Computed values

We ran rev-vdW-DF2 on the band of the antisymmetric Hf-O stretch of O bonded to three Hf (mixed with the skeletal bend at Hf bonded to two Cl and four O; Hf-O stretch of O bonded to two Hf; one mode per cell) at the reacting site after the step O-H* + O-HfCl3* → (O)2HfCl2* + HCl (earlier: HfCl4 binds at O-H and loses Cl as HCl) on amorphous HfO$_{2}$ with a surface OH density of 6.7 nm⁻² (1.2 nm² cell) (remark: such values missed their lab check in r2SCAN+rVV10; one small patch, and a learned potential made the glass; the product may have lower forms) and found that its harmonic vibrational frequency is 719 cm^-1.